Task: estimate the r2SCAN result for As<sub>2</sub>MgSe<sub>4</sub> [C2/m].
Answer: V/N 23.6 Å³/atom